vdW-DF-C09 predicts that monoclinic F6 In2 Ti1 (space group #12) has a calculated widest band gap in the vicinity of the Fermi level of 1.576 eV and a calculated energy separation between the highest filled and lowest empty states of 1.576 eV. SCAN+rVV10 predicts that Sb substituting for Se (Sb_Se) in monoclinic Ag1 Cs2 Nb1 Se4 (space group #15) (1 in every 16 substituted) (remark: doubtful: it includes the strain energy of another functional's geometry) has a ΔE_sub of 2.5 eV. r2SCAN+rVV10 predicts that an atomically thin sheet of monoclinic Br6 Re1 Tl2 (space group #12) (2L) (remark: not the ground state) has an IP of 6.1 eV. DFT (r2SCAN) gives a (001) slab of orthorhombic Ba1 Cu1 Ga2 (space group #63) (slab thickness = 14.2 Å) a ⟨dNN⟩ of 2.673 angstrom, a geometric slab thickness excluding atomic radii of 12.53 angstrom and a minimum interatomic distance of 2.378 angstrom. hybrid DFT (HSE06) gives the (100) surface of GaB2As2Sb (space group Imm2) (5.3 Å film) (remark: doubtful) a calculated minimum vertical band gap of 0.623 eV. DFT (r2SCAN) gives As substituting for Al (As_Al) in 2H-CuAlO2 (1 in every 8 substituted) a ΔE_sub of 7.9 eV. DFT (r2SCAN) gives Co substituting for Cr (Co_Cr) (next to 2 Cr and 6 V) in orthorhombic Cr3 Mn2 V3 (space group #47) (1 in every 12 substituted) (remark: doubtful: the cells may be in different spin or electronic states, so their differences needn't come from the stated change) a ΔE_sub of -3.7 eV. hybrid DFT (HSE06) gives a neutral missing As atom (v_As) (site 2 of 3) in monoclinic ordered In0.125Ga0.875As0.375Sb0.625 (space group #6) (vs. pure elements, 32 atoms/cell) (remark: doubtful: it includes the strain energy of another functional's geometry) a defect formation energy of 2.8 eV. r2SCAN+D3(BJ) gives Mo substituting for Hf (Mo_Hf) (13-fold site) in tetragonal Hf3 Te2 (space group #139) (1 in every 15 substituted) a D(E) averaged from about 0.4 eV below to about 0.4 eV above EF of 0.469 states/eV per atom. hybrid DFT (HSE06) predicts that K substituting for Sc (site 1 of 2) in Y3ScO6 (space group R-3) (1 in 4) (remark: doubtful: it includes the strain energy of another functional's geometry) has a ΔE_sub of 12.9 eV. DFT (r2SCAN) gives a (10-10) slab of trigonal Co2 Cu1 Ti3 (space group #164) (slab thickness = 10.9 Å) (remark: doubtful) a net magnetic moment μ of 0.1 μB per atom. AM05 predicts that Ag substituting for Ni (Ag_Ni) (site 1 of 2) in tetragonal Al6 Cu3 Ni2 Pt1 (space group #99) (1 in every 8 substituted) (remark: doubtful: it includes the strain energy of another functional's geometry) has a ΔE_sub of 1.6 eV. DFT (r2SCAN) predicts that a neutral missing Pt atom (v_Pt) in a sheet of Mn1 O8 Pt3 (36 atoms per supercell) (remark: not the ground state) has a height difference Δz between the highest and lowest atoms of 1.998 angstrom, an average outward breathing displacement of the defect's nearest neighbours of 0.222 angstrom and a maximum change in position of a host atom of 0.274 angstrom. hybrid DFT (HSE06) gives monoclinic Ag8 Y3 (space group #12) a D(E) averaged from about 0.4 eV below to about 0.4 eV above EF of 0.392 states/eV per atom. DFT (r2SCAN) predicts that neutral interstitial H (H_i) in cubic O4 Si1 Ti1 (space group #216) (24 atoms per supercell) has a maximum change in position of a host atom of 0.001 angstrom. DFT (PBEsol) predicts that tetragonal Ag2 Al2 Pt1 Rh1 Ti2 (space group #115) has a D(E) averaged from about 0.4 eV below to about 0.4 eV above EF of 0.600 states/eV per atom. hybrid DFT (HSE06) gives the (001) surface of β-BiFeO3 (space group Pnma) (8.1 Å film) (remark: not the ground state) an IP of 5.0 eV. v2-sregTM gives a (11-20) slab of trigonal Ge1 Pd1 Pt1 (space group #156) (slab thickness = 6.1 Å) a vacuum work function of 4.8 eV. DFT (r2SCAN) predicts that monoclinic Cd1 O3 Sn1 Zn1 (space group #11) (remark: doubtful) has a harmonic mean of the directional hole effective masses of 0.945 m_0. DFT (PBEsol) predicts that O substituting for F (O_F) in tetragonal F1 Li1 (space group #139) (25% O doping, -1.6% biaxial strain in the (001) plane) has a total magnetization of the cell of 1 Bohr magnetons and a maximum local spin moment of 0.679 Bohr magnetons. hybrid DFT (HSE06) gives neutral interstitial I (I_i) in triclinic Au1 I7 Pb2 (space group #2) (30 atoms per supercell) (remark: doubtful) a calculated widest band gap in the vicinity of the Fermi level of 0.674 eV. DFT (LDA) gives a (001) slab of wolframite-type FeVO4 (slab thickness = 9.5 Å) (remark: not the ground state; doubtful: it includes the strain energy of another functional's geometry) a γ_surf of 1.2 J/m^2. r2SCAN+rVV10 gives neutral interstitial C (C_i) in orthorhombic Cr3 V1 (space group #63) (vanadium-rich, 32 atoms/cell) a defect formation energy of 0.8 eV. hybrid DFT (HSE06) gives a (110) slab of tetragonal Cu3 Pd1 Pt2 (space group #123) (slab thickness = 7.7 Å) (remark: doubtful) a D(E) averaged from about 0.2 eV below to about 0.2 eV above EF of 0.403 states/eV per atom. hybrid DFT (HSE06) predicts that a (100) slab of orthorhombic Hf2 Pd1 Si2 (space group #71) (slab thickness = 7.6 Å) (remark: doubtful: it includes the strain energy of another functional's geometry) has a γ_surf of 2.3 J/m^2. hybrid DFT (HSE06) gives a (010) slab of orthorhombic Al1 La2 Si1 (space group #26) (slab thickness = 6.1 Å) a calculated energy gap of 0.0 eV. HISS predicts that a (110) slab of tetragonal Fe3 Ni1 Pt2 (space group #123) (slab thickness = 7.5 Å) has a net magnetic moment μ of 1.9 μB per atom. hybrid DFT (HSE06) predicts that a thin film exposing the (010) face of Ta1 W3 (roughly 9 Å in thickness, a {110} face of the cubic parent, outermost tantalum substituted with molybdenum) (remark: doubtful) has a D(E) averaged from about 0.2 eV below to about 0.2 eV above EF of 0.544 states/eV per atom. DFT (PBEsol) gives a (110) slab of tetragonal Co1 Ti4 Zn3 (space group #123) (slab thickness = 8.5 Å) a γ_surf of 2.0 J/m^2. DFT (PBEsol) predicts that a neutral missing S atom (v_S) (site 2 of 4) in monoclinic B2 Ca1 S4 (space group #9) (vs. pure elements, 42 atoms/cell) has a defect formation energy of 3.2 eV. DFT (r2SCAN) predicts that a neutral missing Rh atom (v_Rh) in rhombohedral Hf2 Rh1 Ti3 (space group #166) (24 atoms per supercell) has an average outward breathing displacement of the defect's nearest neighbours of -0.448 angstrom and a maximum change in position of a host atom of 0.533 angstrom. DFT (PBEsol) gives a (001) slab of orthorhombic YAlO3 (slab thickness = 7.7 Å) an IP of 6.3 eV.